With ωB97M-V/SMD//B3LYP-D4, we obtain for Si–N bond cleavage by H₃PO₄ together with H₃O⁺ in the silicon nitride cluster model Si(NH₂)F₂-NHSiH₃ in aqueous solution (3 further explicit waters, etchant at 1 mol/L, its parts already together, associative path) (remark: this method missed its lab check) an electronic energy of TS4 (H transfer) relative to the separated reactants of -171.2 kJ mol⁻¹, a ΔE(INT4, adduct) vs. separated reactants of -171.1 kJ mol⁻¹, a relative electronic energy of the Si–N bond-breaking transition state TS5 (separated reactants as zero) of -107.7 kJ mol⁻¹ and an electronic energy of the post-reaction complex with respect to the separated reactants of -171.7 kJ mol⁻¹.